First-principles data

compound  theory  shortest interatomic distance across the interface [angstrom]  interfacial dipole [eV]
Ag(100) on BaO(100), coincidence cell 2  r2SCAN+rVV10  2.68  2.30
Au(111) on BaWO4(112), coincidence cell 3  r2SCAN+rVV10  2.29  0.419